HSE06 on r²SCAN+rVV10 geometries predicts that Be+Hf co-substituted rocksalt GaN (cation-site fractions: 8.33% Be, 8.33% Hf) (fully relaxed, single Ga40Be4Hf4N48 SQS) (remark: this method missed its lab check) has a calculated E_g (counting any defect levels) of 2.52 eV. HSE06 on r²SCAN+rVV10 geometries gives t-phase HfO2 (space group P42/nmc) with 6.25 cation% Sr and 6.25 cation% Mo (fully relaxed, single Hf28Sr2Mo2O64 SQS) (remark: not checked against measurements; the tetragonal cell is distorted, and is tetragonal only on average) a calculated E_g (counting any defect levels) of 3.44 eV. HSE06 on r²SCAN+rVV10 geometries predicts that tetragonal (P42/nmc) Hf0.5Zr0.5O2 with S on 1.56% of the anion sites (fully relaxed, single Hf16Zr16O63S SQS) (remark: not checked against measurements) has a calculated E_g (counting any defect levels) of 5.05 eV. HSE06 on r²SCAN+rVV10 geometries predicts that polar orthorhombic HfO2 (space group Pca2_1) with 6.25% of the cations replaced by Sc and 3.12% by W (fully relaxed at zero stress, one Hf29Sc2WO64 special quasirandom structure, uniform switching path that exchanges the polar and spacer layers) (remark: another path to the same state is lower) has a calculated E_g (at the transition state) of 4.39 eV. r²SCAN gives polar orthorhombic Hf0.5Zr0.5O2 with both Si substitution (3.12% of cation sites) and uncompensated O-site vacancies (3.12% of O sites) (fully relaxed, single Zr16Hf15SiO62 SQS) (remark: not checked against measurements) a calculated E_g (counting any defect levels) of 1.56 eV. HSE06 on r²SCAN+rVV10 geometries gives wz-AlN:B,Lu with 4.17% B and 4.17% Lu as percentages of all cation sites (zero pressure, single Al44B2Lu2N48 SQS realization, lowest switching path found with all atoms free to move independently, 48 f.u.) a calculated E_g (at the transition state) of 4.91 eV. GGA-PBEsol predicts that antipolar Pbca-Hf0.5Zr0.5O2 with 6.25% of the host cations replaced by barium and 3.12% of the oxygen sites left vacant to compensate (epitaxially strained to the (001) plane of the polar phase at -2% biaxial strain, in its own lowest-energy orientation, single Hf15Zr15Ba2O62 SQS) (remark: not checked against measurements) has a calculated E_g (counting any defect levels) of 3.81 eV.